Calculated properties

PBEsol predicts that CoNiO2 (R-3m, no. 166) (+2.4% biaxial strain parallel to (11-20), zero out-of-plane strain) has a density of states within about 0.2 eV of the Fermi energy of 0.705 states/eV per atom, an avg. Fermi velocity v_F of 1.277 10⁵ m/s, a spin polarisation in the vicinity of the Fermi level of -96.91 % and a largest on-site spin moment of 2.392 μB.

PW91 gives Zr4WC5 (R-3m, no. 166) a density of states within about 0.2 eV of the Fermi energy of 0.241 states/eV per atom.

LDA gives WMoC2O2 (Cm, no. 8) a density of states within about 0.2 eV of the Fermi energy of 0.303 states/eV per atom.

r2SCAN gives GdRu2Pb2 (I4/mmm, no. 139) a density of states within about 0.2 eV of the Fermi energy of 0.522 states/eV per atom, a spin polarisation in the vicinity of the Fermi level of 3.51 % and a largest on-site spin moment of 6.842 μB.

TPSS gives Ti3VAl2C2 (P3m1) (+2% biaxial strain in the (0001) plane) a density of states within about 0.2 eV of the Fermi energy of 0.467 states/eV per atom.

r2SCAN predicts that YHf2Zr (Pmm2, no. 25) (uniaxial strain ∥ [001]: +3.6%, transverse dimensions constant) has a density of states within about 0.2 eV of the Fermi energy of 0.835 states/eV per atom, an avg. Fermi velocity v_F of 2.888 10⁵ m/s, an energy relative to the unstrained structure of 13.05 meV atom⁻¹ and a uniaxial stress (+ tensile, − compressive) of 4.444 GPa.

PBE predicts that Ta3Nb2C5 (C2/m, no. 12) has a density of states within about 0.2 eV of the Fermi energy of 0.337 states/eV per atom.

r2SCAN predicts that ZrTa4C5 (R-3m, no. 166) (under uniaxial strain of +1.6% in the [0001] direction) has a density of states within about 0.2 eV of the Fermi energy of 0.277 states/eV per atom, an energy relative to the unstrained structure of 4.183 meV atom⁻¹ and a uniaxial stress (+ tensile, − compressive) of 7.207 GPa.

LDA predicts that SnSbF (P-6m2, no. 187) (at p = 4 GPa) has a density of states within about 0.2 eV of the Fermi energy of 0.432 states/eV per atom and an avg. Fermi velocity v_F of 7.512 10⁵ m/s.

r2SCAN predicts that RuSi2 (Fm-3m, no. 225) (keeping the NiSi2 lattice) has a density of states within about 0.2 eV of the Fermi energy of 0.596 states/eV per atom and an avg. Fermi velocity v_F of 6.640 10⁵ m/s.

SCAN gives Ga4As3N (P-43m, no. 215) (remark: doubtful) a density of states within about 0.2 eV of the Fermi energy of 0.059 states/eV per atom.

RPBE predicts that IrCuAl6 (P-6m2) (at 3 GPa) has a density of states within about 0.2 eV of the Fermi energy of 0.328 states/eV per atom.